First-principles data

InGaZnO4 with an amorphous structure, Zn atom (bonded to 4 O at 1.87 to 2.00 Å), no defects, quench #2 by HSE06 on r2SCAN geometries (remark: such values missed their lab check; a learned potential made the glass) → ⁶⁷Zn quadrupole coupling constant (C_Q) -24.3 MHz